First-principles data

r2SCAN on r2SCAN+rVV10 geometries predicts that a surface Al atom (bonded to 5 O, and to N of the adsorbate; 0.2 Å below the adsorbate-free surface's top heavy atom) beside intact adsorbed aniline on bare, unpassivated (1-102) surface of the α polymorph of Al2O3 (coverage 0.82 per nm²) has a Bader atomic charge q(Al) in the electronic ground state of 2.50 e and a Bader charge of Al with the core hole (hole charge included) of 2.92 e.